With r2SCAN+rVV10, we obtain for Cd3GeI8 (space group R-3m) a formation energy from the elements of -0.88 eV per atom.
Calculations on FeNiP (space group P-62m) with SevenNet-l3i5 (machine-learned potential) yield a lowest ω_opt(Γ) (< 0 if imaginary) of 59.20 cm⁻¹.
With r2SCAN, we obtain for Hg3CdF8 (space group Pm, no. 6) an average distance between Hg and its 7 nearest neighbours of 2.382 angstrom and an average distance between Cd and its 7 nearest neighbours of 2.325 angstrom.
With r2SCAN, we obtain for Ba2Zn3CdO6 (space group C2) a ρ of 6.705 g/cc, a mean nearest-neighbor separation of 2.143 angstrom, an a-axis length of 5.633 angstrom, a cell length b of 10.80 angstrom, a lattice parameter c of 5.656 angstrom and a conventional unit cell angle β of 102.1 degrees.
With r2SCAN, we obtain for AgYAs (space group P-6m2, no. 187) a V/N of 21.5 A^3/atom.
Calculations on NaGeAs (space group R3m, no. 160) with PBEsol yield a lowest ω_opt(Γ) (< 0 if imaginary) of 100.3 cm⁻¹.
Calculations on GaInAg2Te4 (space group I-4, no. 82) (at a pressure of 8 GPa) with rev-vdW-DF2 (remark: doubtful: the pseudopotential, basis or grid may have caused an error; without LO-TO splitting) yield a maximum zone-center phonon frequency (no LO-TO splitting) of 221 cm⁻¹.
With rev-vdW-DF2, we obtain for AuSr2Si (space group Amm2, no. 38) a formation energy from the elements of -0.56 eV per atom.